Calculated properties

antimony(III) sulfide (Sb2S3) in R-3m, free-standing 2D crystal, 2-layer slab
functional: MS2
electron affinity (EA): 5.10 eV